At the HSE06 level, the (V_O–Sc_Hf) defect complex in m-HfO₂ (net charge 0, electron spin 1/2, host O site with 3 bonds to Hf averaging 2.08 Å, symmetry close to C1) shows a net unpaired spin on all hafnium atoms combined of 0.52 electrons, a net unpaired spin on all oxygen atoms combined of 0.32 electrons and a net unpaired spin on all scandium atoms combined of 0.15 electrons.

At the DD-PBE0 on HSE06 geometries level, the (V_Hf–P_Si) defect complex in zircon-type HfSiO₄ (0 charge state, S = 1/2, symmetry close to C1) (remark: this charge is never the stable one) shows a net unpaired spin on all hafnium atoms combined of -0.01 electrons, a net unpaired spin on all oxygen atoms combined of 1.01 electrons, a net unpaired spin on all phosphorus atoms combined of 0.00 electrons and a net unpaired spin on all silicon atoms combined of -0.01 electrons.

At the r²SCAN on HSE06 geometries level, the (Sr_Hf–Mg_Hf) defect complex in HfZrO₄ [#7] (spin-1/2 center of approximate C1 symmetry in the -1 charge state, polar o-phase, Hf and Zr ordered on alternate (001) planes) (remark: this charge is never the stable one) shows a net unpaired spin on all hafnium atoms combined of 0.00 electrons, a net unpaired spin on all magnesium atoms combined of 0.00 electrons, a net unpaired spin on all oxygen atoms combined of 1.01 electrons, a net unpaired spin on all strontium atoms combined of 0.01 electrons and a net unpaired spin on all zirconium atoms combined of -0.01 electrons.

According to DD-PBE0 on HSE06 geometries, the (Oᵢ–Hf_Zr) defect complex in baddeleyite (ZrO₂) (-1 charge state, S = 1/2, symmetry close to C1) (remark: this charge is never the stable one) has a net unpaired spin on all hafnium atoms combined of -0.01 electrons, a net unpaired spin on all oxygen atoms combined of 1.04 electrons and a net unpaired spin on all zirconium atoms combined of -0.04 electrons.

At the PBEsol on HSE06 geometries level, Hf on Mg's site in MgO [Fm-3m] (charge +1, spin 1/2, about D4h symmetry) (remark: not a gapped ground state in this method) shows a net unpaired spin on all hafnium atoms combined of 0.45 electrons, a net unpaired spin on all magnesium atoms combined of 0.21 electrons and a net unpaired spin on all oxygen atoms combined of 0.34 electrons.